Simulation summary

Formula, Case, Method, Remark, Result
reaction Rh(MeCp)(chd)* + O* → Rh(cyclo[C(CH2)CHCHCHCH])(chd)* + OH* on Rh(100), "chd: 1,3-cyclohexadiene", rev-vdW-DF2, "this method puts whole depositions too far uphill; an adsorbed state has a lower form, perhaps behind a barrier; an adsorbate's ring lies on the surface, and has nearly left its metal", reaction energy with each species adsorbed separately -3.16 eV
otherwise clean Ge(001)-2×1, "reaction SbH2* → SbH* + H* (decomposition of an adsorbed fragment; the group's H moves to a surface Ge atom that is bonded to its site, and its Sb atom bonds to a surface Ge atom that is bonded to its site) at neighbouring atoms of two dimers in one row (Ge-SbH2 and Ge-H), 2.56 nm² cell", r2SCAN+rVV10, "not checked against measurements; a state with two lone dangling bonds may have a lower, spin-polarized form", ΔE_rxn -0.34 eV
reaction Ru(Me-amd)2(CO)2* → Ru(CH3NC(CH3)NCH2)(Me-amd)(CO)2* + H* on Ru(0001), "Me-amd: N,N'-dimethylacetamidinate", optB88-vdW//rev-vdW-DF2, this method puts whole depositions too far uphill, reaction energy with each species adsorbed separately -0.40 eV
elementary step cyclo[CH2CH2CH2CH2CH2CH]* → cyclo[CH2CH2CH2CH2CHCH]* + H* on the Ir(100) surface, -, rev-vdW-DF2, not checked against measurements, reaction energy with each species adsorbed separately -0.59 eV
pristine α-quartz SiO2(0001) reconstructed to close the surface with siloxane bridges, "reaction ZrCl4 → ZrCl3* + Cl* (dissociative adsorption), cell area 1.44 nm²", HSE06-D3(BJ)//r2SCAN+rVV10, not checked against measurements; another bond may react more easily; may be largely strain, ΔE_rxn (separated reactants → product) 3.29 eV
the reaction C2* → 2 C* on Al/Ru-terminated RuAl(110), -, optB88-vdW//rev-vdW-DF2, not checked against measurements, reaction energy with each species adsorbed separately -0.63 eV
*CH3CHO → *CH3CO + *H on NiAl(100) (Al-terminated), -, optB88-vdW//rev-vdW-DF2, not checked against measurements, reaction energy with each species adsorbed separately -0.35 eV